DFT results

the reaction CH3C(CH3)NH* → CH3C(CH3)N* + H* on Mo(111) by harmonic transition-state theory on RPBE//rev-vdW-DF2 → log10 of the forward rate constant in s⁻¹ (200 °C) 4.6, log10 of the forward rate constant in s⁻¹ (300 °C) 6.1, log10 of the forward rate constant in s⁻¹ (400 °C) 7.2, log10 of the backward rate constant in s⁻¹ (300 °C, per site at unit coverages) 1.6, log10 of the reaction probability per collision from the gas (300 °C) -4.7
the reaction Me-amd* + CH3OH* → HMe-amd* + CH3O* on Ir(111), HMe-amd: N,N'-dimethylacetamidine, Me-amd: N,N'-dimethylacetamidinate by harmonic transition-state theory on optB88-vdW//rev-vdW-DF2 (remark: the same calculation in rev-vdW-DF2 missed its lab check on barriers) → log10 of the forward rate constant in s⁻¹ (200 °C, per site at unit coverages) 7.1, log10 of the forward rate constant in s⁻¹ (300 °C, per site at unit coverages) 7.8, log10 of the forward rate constant in s⁻¹ (400 °C, per site at unit coverages) 8.4
the reaction CH3CHC(O)CHC* → CH2CHC(O)CHC* + H* on Ru(0001) by harmonic transition-state theory on RPBE//rev-vdW-DF2 → log10 of the forward rate constant in s⁻¹ (200 °C) 8.3, log10 of the forward rate constant in s⁻¹ (300 °C) 9.1, log10 of the forward rate constant in s⁻¹ (400 °C) 9.7, log10 of the backward rate constant in s⁻¹ (300 °C, per site at unit coverages) 6.1
reaction Rh(CH2CHCHCH2)(Cp)* → Rh(Cp)* + CH2CHCHCH2* on Rh(111) by harmonic transition-state theory on RPBE//rev-vdW-DF2 (remark: DFT didn't follow the whole path) → log10 of the forward rate constant in s⁻¹ (200 °C) 6.8, log10 of the forward rate constant in s⁻¹ (300 °C) 7.9, log10 of the forward rate constant in s⁻¹ (400 °C) 8.6, log10 of the backward rate constant in s⁻¹ (300 °C, per site at unit coverages) -0.3, log10 of the reaction probability per collision from the gas (300 °C) -4.7